Calculated properties

MACE-MPA-0 (machine-learned potential) gives Au substituting for Rh in NbRhAs2 (Pnma) (1 in 8) a ΔE_sub of 1.4 eV.